Computed values

HfZrSnSe6 (space group P312), two-dimensional (2D) nanosheet, 2-layer stack
functional: optB88-vdW
CBM depth below vacuum: 5.9 eV

monoclinic HfO2 (space group P21/c), (010) face, 10.3 Å thick layer
functional: DFT-PBE
CBM depth below vacuum: 1.2 eV
measured: HfO2 (phase not stated): electron affinity 2.5 eV

NaAlSi (space group P4/nmm), (100) surface, 8.1 Å film
functional: DFT-r2SCAN
CBM depth below vacuum: 3.2 eV

NbSeSBr2 (space group P-1), sheet, 1 layer
functional: DFT (LDA)
CBM depth below vacuum: 3.9 eV

GaTe (space group R3m), two-dimensional (2D) nanosheet, 3-layer stack
functional: r²SCAN+rVV10
remark: doubtful
CBM depth below vacuum: 4.1 eV

beta-ZrNCl, two-dimensional (2D) nanosheet, 1L
functional: DFT (LDA)
CBM depth below vacuum: 5.0 eV

B3 AlAs, (110) face, 12.2 Å thick layer
functional: LAK
CBM depth below vacuum: 4.1 eV
measured: AlAs (zincblende, F-43m): electron affinity 3.5 eV (298 K)

Si3H, two-dimensional (2D) nanosheet, bromine replacing the outermost hydrogen
functional: DFT-PBEsol
CBM depth below vacuum: 4.5 eV